Computed values

## a-InGaZnO4 (cooling rate 270 K/ps), Ga atom (bonded to 4 O at 1.83 to 1.88 Å), quenched, defect-free, sample ID 7
r2SCAN with semicore states results
remark: such values missed their lab check; a learned potential made the glass
quadrupole coupling C_Q of ⁷¹Ga: 15.3 MHz